{"compound": "BaFe2Cl8", "space_group": "I-4", "method": "r2SCAN+rVV10", "energy required to liberate one Cl2 molecule [eV per molecule]": 2.33, "first-step weight loss due to Cl2 release [%]": 13.3}
{"compound": "anhydrous magnesium perchlorate (Mg(ClO4)2)", "space_group": "P21/c", "system": "species: Cl2", "method": "r2SCAN", "energy required to liberate one Cl2 molecule [eV per molecule]": 0.55, "first-step weight loss due to Cl2 release [%]": 31.8}